Computed values

amorphous InGaZnO4 (cooled at 3 K/ps), Ga atom (bonded to 5 O; 3.43 Å from the defect) at an O vacancy (charge 0; the missing O was bonded to 3 In; nearest metals In at 1.9 Å, In at 2.0 Å, In at 2.1 Å, Zn at 2.9 Å and Ga at 3.4 Å) by r2SCAN (remark: such values missed their lab check; a learned potential made the glass) => gallium-71 quadrupolar coupling C_Q -20.9 MHz, electric-field-gradient (EFG) asymmetry η 0.76
hydroxylated α-cristobalite SiO2(101) (4.9 OH/nm², single silanols), etch step (*O)2GeF2 + HF(g) → (*O)GeF3 + *OH (HF breaking the Ge-O back bond; once the site has reacted with 1 HF; Ge in place of the reacting Si atom), supercell cross-section 1.63 nm² by rev-vdW-DF2//r2SCAN+rVV10 (remark: not checked against measurements) => energy of adsorption before reaction (negative = favourable) -0.63 eV, ΔE (separated reactants → product) -0.27 eV